intermetallic CaZr2Pt3 [#123] | DFT-HSE06 | DOS within ~0.2 eV of E_F 0.510 states/eV per atom